Formula  Symmetry  Functional  Cell volume per atom [Å3/atom]
Hf4AsSnN2  P-6m2, No. 187  r2SCAN+rVV10  16